DFT results

ZnInGaO$_4$ (zinc indium gallium oxide) (space group R3m), iron replacing gallium (Fe$_\text{Ga}$), ordered cell, q = +1, 4 unpaired spins, no phonon-electron scattering, n$_{def}$ = 1e20 cm⁻³, isotropic average / PBEsol (partly with r2SCAN force constants) + T-matrix and Boltzmann transport (remark: the same calculation in r2SCAN missed its lab check on dopants that give free carriers; the defect's scattering is probably a little low; leaves out scattering by the defect's spin or reorientation; the change in the bonds probably reaches beyond the atoms calculated; the real, disordered material conducts heat much less well; probably a little high, from the phonon mesh) / reduction of the lattice thermal conductivity at 300 K: 3.7 % / added thermal resistivity at 300 K: 1.7 m K/kW
diamond cubic Si (space group Fd-3m), substitutional niobium dopant (Nb$_\text{Si}$), 1 × 10^20 defects per cm^3, each with charge -1 and 2 unpaired electrons, no phonon scattering by free carriers / r2SCAN + T-matrix and Boltzmann transport (remark: this method missed its lab check on dopants that give free carriers; leaves out scattering by the defect's spin or reorientation) / reduction of the lattice thermal conductivity at 300 K: 58 % / added thermal resistivity at 300 K: 8.4 m K/kW
4H-SiC, beryllium replacing silicon (Be$_\text{Si}$), 4H, hex. Si site, net charge -2, 1E+20 defects/cc, excl. free-carrier scattering, orientation avg. / HSE06 (partly with r2SCAN force constants) + T-matrix and Boltzmann transport (remark: the same calculation in r2SCAN missed its lab check on dopants that give free carriers; the defect's scattering is probably a little low; the change in the bonds probably reaches beyond the atoms calculated) / reduction of the lattice thermal conductivity at 300 K: 22 % / added thermal resistivity at 300 K: 0.61 m K/kW
C (space group Fd-3m), interstitial Cl, charge -1, no free-carrier scattering, 1e20 defects/cm³ / r2SCAN + T-matrix and Boltzmann transport (remark: this method missed its lab check on dopants that give free carriers) / reduction of the lattice thermal conductivity at 300 K: 75 % / added thermal resistivity at 300 K: 1.3 m K/kW
wurtzite AlN (space group P6$_3$mc), nickel at an interstitial site (Ni$_\text{i}$), neutral defects, 1 × 10²⁰ cm⁻³, directionally averaged / PBEsol (partly with r2SCAN force constants) + T-matrix and Boltzmann transport (remark: the same calculation in r2SCAN missed its lab check) / reduction of the lattice thermal conductivity at 300 K: 56 % / added thermal resistivity at 300 K: 4.1 m K/kW
beta-Ga$_2$O$_3$ (space group C2/m), nitrogen replacing oxygen (N$_\text{O}$), threefold-coordinated O site with two tetrahedral Ga neighbors, +1 charge state, N displaced off-site, free-carrier scattering neglected, defect concentration 1×10²⁰ cm⁻³, directionally averaged / r2SCAN + T-matrix and Boltzmann transport (remark: this method missed its lab check on dopants that give free carriers; the defect's scattering is probably a little low; probably a little high, from the phonon mesh) / reduction of the lattice thermal conductivity at 300 K: 11 % / added thermal resistivity at 300 K: 6.4 m K/kW
zinc-blende InP (space group F-43m), yttrium replacing indium (Y$_\text{In}$), 1 × 10²⁰ neutral defects per cubic centimeter / PBEsol (partly with r2SCAN force constants) + T-matrix and Boltzmann transport (remark: the same calculation in r2SCAN missed its lab check) / reduction of the lattice thermal conductivity at 300 K: 58 % / added thermal resistivity at 300 K: 27 m K/kW
periclase (MgO), bromine replacing oxygen (Br$_\text{O}$), 1E20 defects/cc, defect charge +1, free-carrier scattering off / PBEsol (partly with r2SCAN force constants) + T-matrix and Boltzmann transport (remark: the same calculation in r2SCAN missed its lab check on dopants that give free carriers; the defect's scattering is probably a little low) / reduction of the lattice thermal conductivity at 300 K: 31 % / added thermal resistivity at 300 K: 8.2 m K/kW